Task: estimate the HSE06@PBE result for a neutral Mo-on-W antisite in WMoSTe3 (P3m1) (24-atom cell).
Answer: theoretical widest gap near the Fermi level 0.878 eV and theoretical gap between filled and empty levels 0.878 eV